We ran vdW-DF2 on the (100) surface of MgHgS2 (space group Pna2_1) (10.6 Å thick) and found that its electron affinity (EA) is 4.3 eV.
When the (001) surface of BaAu2SiSe4 (space group I222) (4.1 Å thick) is calculated with DFT (r2SCAN), the electron affinity (EA) is 3.2 eV.
When the (11-20) surface of Mg3N2 (space group R-3c) (8.1 Å thick) is calculated with BEEF-vdW, the electron affinity (EA) is 2.8 eV.
When the (010) surface of TlHClBr (space group Cm) (15.0 Å thick) is calculated with DFT (r2SCAN), the electron affinity (EA) is 2.4 eV.
When an isolated sheet of VSn2S4Se2 (space group C2/m) (2 monolayers) is calculated with HSE06+D3(BJ) (remark: doubtful: this k-mesh is coarse for a metal), the electron affinity (EA) is 6.2 eV.
When the (11-20) surface of CsSnSb (space group P63mc) (4.5 Å film) is calculated with DFT (r2SCAN), the electron affinity (EA) is 1.9 eV.
We ran DFT (PBEsol) on a (11-20) thin film of YTlGeBr6 (thickness ≈ 14 Å, indices referred to the ordered cell, Cl substituted for the outermost Br) and found that its electron affinity (EA) is 3.1 eV.
We ran rVV10 on a sheet of ScInS3 (space group Cmc21) (2 layers) and found that its electron affinity (EA) is 4.8 eV.
When the (100) surface of In4AlAs2Sb3 (space group Imm2) (6.6 Å thick) is calculated with DFT (LDA), the electron affinity (EA) is 4.6 eV.
We ran hybrid DFT (HSE06) on the (110) surface of LaPtAs (space group I41md) (5.9 Å film) and found that its electron affinity (EA) is 3.2 eV.
When the (100) surface of CdHg2Zn2Te5 (space group C2) (5.0 Å film) is calculated with DFT (PBEsol), the electron affinity (EA) is 3.3 eV.
We ran DFT (PBEsol) on the (010) surface of SrVO3 (space group P21/m) (4.0 Å film) and found that its electron affinity (EA) is 2.2 eV.
We ran mBEEF on a (110) thin film of FrTlCl3 (thickness ~8 Å, I replacing the outermost Cl atoms) and found that its electron affinity (EA) is 5.0 eV.
We ran hybrid DFT (HSE06) on the (11-20) surface of ScIn3GaN5 (space group R3m) (5.2 Å thick) and found that its electron affinity (EA) is 3.7 eV.
We ran mTASK on a sheet of In2Te5 (space group C2/m) (1 layer) and found that its electron affinity (EA) is 3.3 eV.
We ran DFT (PBEsol) on the (100) surface of MgAc2O4 (space group I4/mmm) (3.9 Å thick) and found that its electron affinity (EA) is 1.5 eV.